Within r2SCAN+rVV10, MnRhSe₂ [Pmm2] is found to have a number of electrons in occupied 3d states per Mn atom of 5.5, a barycentre of the filled part of the Mn 3d band referenced to the Fermi energy of -2.86 eV, a number of electrons in occupied 4d states per Rh atom of 8.2, a barycentre of the filled part of the Rh 4d band referenced to the Fermi energy of -2.80 eV, a number of electrons in occupied 4p states per Se atom of 4.4 and a barycentre of the filled part of the Se 4p band referenced to the Fermi energy of -4.03 eV.

Within DFT-r2SCAN, Mg2SnO4 [Pbam] is found to have a number of electrons in occupied 5s states per Sn atom of 0.6, a Sn 5s-band center vs. VBM (occupied states) of -5.98 eV, a number of electrons in occupied 5p states per Sn atom of 0.9, a Sn 5p-band center vs. VBM (occupied states) of -3.47 eV, a number of electrons in occupied 2p states per O atom of 5.3 and an O 2p-band center vs. VBM (occupied states) of -1.91 eV.

Within DFT-r2SCAN, Sc₅Au₄Sn [P4/mmm] is found to have a number of electrons in occupied 5p states per Sn atom of 3.1 and a barycentre of the filled part of the Sn 5p band referenced to the Fermi energy of -3.07 eV.

Within DFT-r2SCAN, Mg₄Au₃Ge [P4/mmm] is found to have a number of electrons in occupied 5d states per Au atom of 9.8, a barycentre of the filled part of the Au 5d band referenced to the Fermi energy of -5.17 eV, a number of electrons in occupied 4s states per Ge atom of 1.8, a barycentre of the filled part of the Ge 4s band referenced to the Fermi energy of -8.15 eV, a number of electrons in occupied 4p states per Ge atom of 3.5 and a barycentre of the filled part of the Ge 4p band referenced to the Fermi energy of -2.93 eV.

TaW₂Mo [Immm] was studied in DFT-r2SCAN, where its number of electrons in occupied 5d states per Ta atom equals 3.9, its barycentre of the filled part of the Ta 5d band referenced to the Fermi energy equals -2.54 eV, its number of electrons in occupied 5d states per W atom equals 4.9, its barycentre of the filled part of the W 5d band referenced to the Fermi energy equals -2.69 eV, its number of electrons in occupied 4d states per Mo atom equals 5.3 and its barycentre of the filled part of the Mo 4d band referenced to the Fermi energy equals -2.58 eV.

NaMo₃O₄(PO₄)₃ [P1̄] was studied in r2SCAN+U, where its number of electrons in occupied 4d states per Mo atom equals 3.5, its Mo 4d-band center vs. VBM (occupied states) equals -5.04 eV, its number of electrons in occupied 3p states per P atom equals 1.0, its P 3p-band center vs. VBM (occupied states) equals -6.42 eV, its number of electrons in occupied 2p states per O atom equals 4.9 and its O 2p-band center vs. VBM (occupied states) equals -4.03 eV.

KAg(SO₄)₂ [P1̄] was studied in DFT-r2SCAN, where its number of electrons in occupied 3p states per K atom equals 6.0, its K 3p-band center vs. VBM (occupied states) equals -10.69 eV, its number of electrons in occupied 4d states per Ag atom equals 9.2, its Ag 4d-band center vs. VBM (occupied states) equals -3.44 eV, its number of electrons in occupied 3p states per S atom equals 1.2 and its S 3p-band center vs. VBM (occupied states) equals -5.92 eV.

KCr₅Te₈ [C2/m] was studied in r2SCAN+rVV10, where its number of electrons in occupied 5p states per Te atom equals 4.5 and its barycentre of the filled part of the Te 5p band referenced to the Fermi energy equals -2.98 eV.

Within DFT-r2SCAN, Rb₂TlCd₂F₇ [I4/mmm] is found to have a number of electrons in occupied 4d states per Cd atom of 9.9, a Cd 4d-band center vs. VBM (occupied states) of -5.10 eV, a number of electrons in occupied 2p states per F atom of 5.8 and a F 2p-band center vs. VBM (occupied states) of -1.83 eV.

Within DFT-r2SCAN, SrCe₂ZnN₄ [Cmcm] is found to have a number of electrons in occupied 2p states per N atom of 4.1 and a N 2p-band center vs. VBM (occupied states) of -1.55 eV.

Within DFT-r2SCAN, Sc₂Mo₄Ni₃C₃ [C2/c] is found to have a number of electrons in occupied 2p states per C atom of 3.2 and a barycentre of the filled part of the C 2p band referenced to the Fermi energy of -4.84 eV.

Within DFT-r2SCAN, Ta₂Ir₂In [P4/mbm] is found to have a number of electrons in occupied 5d states per Ta atom of 3.9, a barycentre of the filled part of the Ta 5d band referenced to the Fermi energy of -3.26 eV, a number of electrons in occupied 5d states per Ir atom of 7.9, a barycentre of the filled part of the Ir 5d band referenced to the Fermi energy of -3.74 eV, a number of electrons in occupied 5s states per In atom of 1.1 and a barycentre of the filled part of the In 5s band referenced to the Fermi energy of -6.60 eV.

ScAgIn [P-6m2] was studied in DFT-r2SCAN, where its number of electrons in occupied 3d states per Sc atom equals 1.8, its barycentre of the filled part of the Sc 3d band referenced to the Fermi energy equals -1.54 eV, its number of electrons in occupied 4d states per Ag atom equals 9.7, its barycentre of the filled part of the Ag 4d band referenced to the Fermi energy equals -5.21 eV, its number of electrons in occupied 5s states per In atom equals 1.2 and its barycentre of the filled part of the In 5s band referenced to the Fermi energy equals -6.00 eV.

Li₃YBi₂S₆ [C2/m] was studied in DFT-r2SCAN, where its number of electrons in occupied 4d states per Y atom equals 1.8, its number of electrons in occupied 6s states per Bi atom equals 2.0, its Bi 6s-band center vs. VBM (occupied states) equals -9.78 eV, its number of electrons in occupied 6p states per Bi atom equals 2.1, its number of electrons in occupied 3p states per S atom equals 4.9 and its S 3p-band center vs. VBM (occupied states) equals -2.22 eV.

ScRhPdGa [I4̄m2] was studied in DFT-r2SCAN, where its number of electrons in occupied 4s states per Ga atom equals 1.2, its barycentre of the filled part of the Ga 4s band referenced to the Fermi energy equals -7.16 eV, its number of electrons in occupied 4p states per Ga atom equals 2.3 and its barycentre of the filled part of the Ga 4p band referenced to the Fermi energy equals -3.49 eV.

HfZrIn₂ [P4/mmm] was studied in DFT-r2SCAN, where its number of electrons in occupied 5p states per In atom equals 2.3 and its barycentre of the filled part of the In 5p band referenced to the Fermi energy equals -3.00 eV.